Q: What does rev-vdW-DF2 give for ordered W₀.₅Mo₀.₅SeTe (space group P3m1) (+3% biaxial strain in the (0001) plane) (remark: doubtful)?
A: The strain energy per atom is 21.33 meV per atom.